Calculations on the reaction O-H* + Hf(NMe2)4 → O-Hf(NMe2)3* + HNMe2 (Hf(NMe2)4 = tetrakis(dimethylamido)hafnium) at a full inhibitor layer of acetylacetone (enol) (bound by Hacac + OH* → C5H7O2* + H2O; 3.6 per nm²) on a-Al2O3 with a surface OH coverage of 7.2 per nm² (A = 1.11 nm² per cell) with r²SCAN+rVV10 (remark: not checked against measurements; from a constrained structure, not a true saddle; one patch of a glass that a learned potential made; the slab has a lower form) yield a transition-state energy relative to the separated reactants of 0.95 eV and an energy barrier with respect to the adsorbed state of 1.68 eV.

With rev-vdW-DF2//r²SCAN+rVV10, we obtain for the reaction AlEt3 → C6H14Al* + H* (by C-H scission; AlEt3 = triethylaluminium) on bare W(110) (1.13 nm² cell) (remark: r2SCAN+rVV10 missed its lab check on barriers; a lower path may exist) a transition-state energy relative to the separated reactants of -1.91 eV.

With optB88-vdW//r²SCAN+rVV10, we obtain for the reaction [C2H3N3]* + Ru(tmm)(CO)3 → [C2H3N3]Ru(tmm)(CO)2* + CO (Ru(tmm)(CO)3 = tricarbonyl(trimethylenemethane)ruthenium) at a full inhibitor layer of 1,2,4-triazole (bound by triazole → C2H3N3*; 3.8 per nm²) on clean Ru(0001) (A = 1.57 nm² per cell) (remark: not checked against measurements; from a constrained structure, not a true saddle) a transition-state energy relative to the separated reactants of 0.92 eV and an energy barrier with respect to the adsorbed state of 1.70 eV.

With ωB97M-V//r²SCAN+rVV10, we obtain for the reaction O-[C3H9Si]* + Ta(NtBu)(NMe2)3 → O-Ta(NtBu)(NMe2)2* + [C3H9Si]NMe2 (Ta(NtBu)(NMe2)3 = (tert-butylimido)tris(dimethylamido)tantalum) at a full inhibitor layer of (dimethylamino)trimethylsilane (bound by SiMe3(NMe2) + H* → SiC3H9* + C2H7N; 0.7 per nm²) on methyl-terminated amorphous SiO2 with residual OH (2.8 Si-CH3 and 1.4 OH per nm²), a model of SiOCH (A = 1.45 nm² per cell) (remark: not checked against measurements; from a constrained structure, not a true saddle; one patch of a glass that a learned potential made; the slab may have a lower form) a transition-state energy relative to the separated reactants of 0.58 eV and an energy barrier with respect to the adsorbed state of 1.65 eV.

Calculations on the reaction Mo(CO)6 → Mo(CO)5* + CO at a full inhibitor layer of 1,2,4-triazole (bound by triazole + NH2* → C2H2N3* + NH3; 3.4 per nm²), less one molecule per cell, on amorphous Si3N4 with 4.3×10¹⁴ cm⁻² NH2 and 4.3×10¹⁴ cm⁻² NH (A = 1.16 nm² per cell) with ωB97M-V//r²SCAN+rVV10 (remark: not checked against measurements; its edge-sharing tetrahedra may be unusually reactive; one patch of a glass that a learned potential made; the slab has a lower form) yield a transition-state energy relative to the separated reactants of 0.80 eV, an energy barrier with respect to the adsorbed state of 1.59 eV, a TS energy on the inhibited surface relative to that on the uninhibited surface, each at its best site of 0.23 eV, a reaction energy before product desorption, relative to the separated reactants of 0.03 eV and an overall energy change of reaction from isolated reactants to isolated products of 0.15 eV.

With r²SCAN on r²SCAN+rVV10 geometries, we obtain for the reaction Si-O + HF → Si-F + H-O of one molecule with one Si-O bond in organosilicate glass (SiCOH) with CH2 as a quarter of its bridges (modelled as Si32C16O48H32) (at one 1.62 Å bond picked for a low transition state, with the attacked Si bonded to 3 O and 1 C, and the leaving O to 2 Si at an angle of 127° to the bond) (remark: barely checked against measurements; the glass is a bond-switching model; probably about 0.2 eV too low, to judge by coupled cluster on molecules; the attacked bond doesn't fully break) an energy of the transition state with respect to the separated reactants (free molecule and glass) of 0.58 eV and a barrier height from the molecule's lowest-energy configuration adjacent to the bond of 1.05 eV.

Calculations on the reaction Ru(tmm)(CO)3 → Ru(tmm)(CO)2* + CO (Ru(tmm)(CO)3 = tricarbonyl(trimethylenemethane)ruthenium) at a full inhibitor layer of (dimethylamino)trimethylsilane (bound by SiMe3(NMe2) + H* → SiC3H9* + C2H7N; 2.5 per nm²), less one molecule per cell, on amorphous Si2N2O (1.7 NH2/nm², 3.4 OH/nm², 3.4 NH/nm²) (A = 1.18 nm² per cell) with HSE06-D3(BJ)//r²SCAN+rVV10 (remark: not checked against measurements; its edge-sharing tetrahedra may be unusually reactive; one patch of a glass that a learned potential made; the slab has a lower form) yield a transition-state energy relative to the separated reactants of 1.25 eV, an energy barrier with respect to the adsorbed state of 1.88 eV, a TS energy on the inhibited surface relative to that on the uninhibited surface, each at its best site of 0.29 eV, a reaction energy before product desorption, relative to the separated reactants of 0.66 eV and an overall energy change of reaction from isolated reactants to isolated products of 0.95 eV.

With optB88-vdW//r²SCAN+rVV10, we obtain for the reaction Hf(NMe2)4 → C8H23HfN4* + H* (by C-H scission; Hf(NMe2)4 = tetrakis(dimethylamido)hafnium) at a full inhibitor layer of acetylacetone (enol) (bound by Hacac → C5H7O2* + ½ H2; 2.4 per nm²) on bare Pt(111) (1.67 nm² cell) (remark: not checked against measurements) a transition-state energy relative to the separated reactants of -0.46 eV, an energy barrier with respect to the adsorbed state of 0.56 eV, a TS energy on the inhibited surface relative to that on the uninhibited surface, each at its best site of 2.45 eV and a reaction energy before product desorption, relative to the separated reactants of -1.12 eV.

With r²SCAN+rVV10, we obtain for the reaction Mo(cht)(CO)3 → C10H7MoO3* + H* (by C-H scission, on the surface's metal atoms; Mo(cht)(CO)3 = tricarbonyl(cycloheptatriene)molybdenum) at a full inhibitor layer of butanethiol (bound by BuSH → C4H9S* + ½ H2; 5.6 per nm²), less one molecule per cell, on pristine (100) surface of TiN (A = 1.78 nm² per cell) (remark: not checked against measurements; from a constrained structure, not a true saddle; the inhibitors move aside, over an unknown barrier; the reference layer relaxed to a lower form) a transition-state energy relative to the separated reactants of 2.85 eV, an energy barrier with respect to the adsorbed state of 3.43 eV and a TS energy on the inhibited surface relative to that on the uninhibited surface, each at its best site of 3.56 eV.

Calculations on the reaction [C2H3O2]* + MoO2Cl2 → Cl* + [C2H3O2]MoO2Cl* at a full inhibitor layer of acetic acid (bound by AcOH → C2H3O2* + ½ H2; 6.8 per nm²), less one molecule per cell, on bare Co(0001) (1.47 nm² cell) with r²SCAN+rVV10 (remark: not checked against measurements; a lower path may exist; the top may be a constrained point on the way into the layer) yield a transition-state energy relative to the separated reactants of -0.73 eV.

With HSE06-D3(BJ)//r²SCAN+rVV10, we obtain for the reaction O-H* + HfCp2Me2 → O-Hf(C5H5)Me2* + CpH (HfCp2Me2 = bis(cyclopentadienyl)dimethylhafnium) at a full inhibitor layer of butanethiol (bound by BuSH + OH* → C4H9S* + H2O; 3.3 per nm²), less one molecule per cell, on a-HfO2 with a surface OH coverage of 6.7 per nm² (A = 1.19 nm² per cell) (remark: not checked against measurements; one patch of a glass that a learned potential made) a transition-state energy relative to the separated reactants of 0.29 eV, an energy barrier with respect to the adsorbed state of 1.21 eV, a TS energy on the inhibited surface relative to that on the uninhibited surface, each at its best site of 0.43 eV, a reaction energy before product desorption, relative to the separated reactants of -0.92 eV and an overall energy change of reaction from isolated reactants to isolated products of -0.51 eV.

With optB88-vdW//r²SCAN+rVV10, we obtain for the reaction O-H* + Ru(tmm)(CO)3 → O-Ru(CO)3(tmm·H)* (Ru(tmm)(CO)3 = tricarbonyl(trimethylenemethane)ruthenium) at a full inhibitor layer of butylphosphonic acid (bound by BuPO3H2 + OH* → PC4H10O3* + H2O; 3.4 per nm²) on amorphous TiO2 with 4.1 OH per nm² (1.46 nm² cell) (remark: not checked against measurements; from a constrained structure, not a true saddle; one patch of a glass that a learned potential made) a transition-state energy relative to the separated reactants of 5.16 eV, an energy barrier with respect to the adsorbed state of 6.11 eV and a TS energy on the inhibited surface relative to that on the uninhibited surface, each at its best site of 5.06 eV.

With HSE06-D3(BJ)//r²SCAN+rVV10, we obtain for the reaction N-H* + butanal → N-(butanal·H)* on AlN(0001), with NH2 on three in four of the top Al atoms and NH3 on the rest (1.00 nm² cell) (remark: r2SCAN+rVV10 missed its lab check on barriers; the polar slab has an unscreened field) a transition-state energy relative to the separated reactants of 0.27 eV.

With r²SCAN+rVV10, we obtain for the reaction Si-N + HF → Si-F + H-N of one molecule with one Si-N bond in Si-rich a-SiN:H with 13 at.% H (Si52N56H16 model) (attack on Si with 3 N and 1 Si neighbours at one 1.78 Å bond chosen for a low-lying transition state, the departing N joined to 3 Si at 103° and 113° to the bond) (remark: barely checked against measurements; the glass is a bond-switching model; probably about 0.2 eV too low, to judge by coupled cluster on molecules; the attacked bond doesn't fully break) an energy of the transition state with respect to the separated reactants (free molecule and glass) of -0.28 eV and a barrier height from the molecule's lowest-energy configuration adjacent to the bond of 0.28 eV.

Calculations on the reaction Si-C + H2O → Si-OH + H-C of one molecule with one Si-C bond in H-free a-SiO_xC_y with 9 at.% C (cell composition Si42C10O64) (one typical bond, r(Si–C) = 1.89 Å, CN(attacked Si) = 2 O + 2 C, CN(leaving C) = 4 Si, θ at C = 84°, 103°, 112° relative to the bond) with PBE0-D3(BJ) on r²SCAN+rVV10 geometries (remark: barely checked against measurements; the glass is a bond-switching model; probably about 0.2 eV too low, to judge by coupled cluster on molecules) yield an energy of the transition state with respect to the separated reactants (free molecule and glass) of 2.50 eV and a barrier height from the molecule's lowest-energy configuration adjacent to the bond of 2.37 eV.

With r²SCAN+rVV10, we obtain for the reaction [C4H9O3P]H* + RuO4 → [C4H9O3P]RuO3(OH)* at a full inhibitor layer of butylphosphonic acid (bound by BuPO3H2 → PC4H10O3* + ½ H2; 5.4 per nm²), less one molecule per cell, on clean Cu(111) (A = 1.48 nm² per cell) (remark: not checked against measurements; its electronic state is in doubt; the reference layer relaxed to a lower form; the top may be a constrained point on the way into the layer) a transition-state energy relative to the separated reactants of -0.40 eV.